First-principles data

Within a photodiode's simulation (drift-diffusion, with HSE06's gap and AMSET on r2SCAN's bands), monoclinic hafnium dioxide in P2_1/c is found to have a PD bandwidth of 2.30 GHz, a bandwidth-efficiency product (BEP) of 2.30 GHz, a saturation current density J_sat of 394.1 A/cm² and a quantum efficiency η at λ = 193 nm of 100 %.
zinc-blende gallium(III) phosphide in F-43m was studied in a photodiode's simulation (drift-diffusion, with HSE06's gap and carriers and r2SCAN+rVV10's spectrum) (remark: for evenly absorbed light, since the calculation absorbs none), where its PD bandwidth equals 65.95 GHz and its saturation current density J_sat equals 32420.4 A/cm².
tetragonal barium peroxide was studied in a photodiode's simulation (drift-diffusion, with HSE06's gap and AMSET on r2SCAN's bands), where its PD bandwidth equals 1.26 GHz, its bandwidth-efficiency product (BEP) equals 1.26 GHz, its saturation current density J_sat equals 149.5 A/cm² and its quantum efficiency η at λ = 193 nm equals 100 %.
ReO3-type aluminum trifluoride was studied in a photodiode's simulation (drift-diffusion, with HSE06's gap and AMSET on r2SCAN's bands) (remark: for evenly absorbed light, since the calculation absorbs none), where its PD bandwidth equals 2.6289 GHz and its saturation current density J_sat equals 734.0 A/cm².
Within a photodiode's simulation (drift-diffusion, with HSE06's gap and AMSET on r2SCAN's bands), Cd1 Mg2 O6 W1 in R3 is found to have a PD bandwidth of 2.4127 GHz, a bandwidth-efficiency product (BEP) of 2.41 GHz, a saturation current density J_sat of 394.5 A/cm² and a quantum efficiency η at λ = 213 nm of 100 %.
Within a photodiode's simulation (drift-diffusion, with HSE06's gap and AMSET on r2SCAN's bands), Se2 Te1 Zn3 in Cc is found to have a PD bandwidth of 23.97 GHz, a bandwidth-efficiency product (BEP) of 15.54 GHz, a saturation current density J_sat of 6709.5 A/cm² and a quantum efficiency η at λ = 580 nm of 65 %.
B2 O6 Pt1 Sr1 in R-3 was studied in a photodiode's simulation (drift-diffusion, with HSE06's gap and AMSET on r2SCAN's bands), where its PD bandwidth equals 0.19 GHz, its bandwidth-efficiency product (BEP) equals 0.19 GHz, its saturation current density J_sat equals 10.1 A/cm² and its quantum efficiency η at λ = 248 nm equals 100 %.
bismuth metasilicate in Cmc2_1 was studied in a photodiode's simulation (drift-diffusion, with HSE06's gap and AMSET on r2SCAN's bands) (remark: for evenly absorbed light, since the calculation absorbs none), where its PD bandwidth equals 3.51 GHz and its saturation current density J_sat equals 5800.2 A/cm².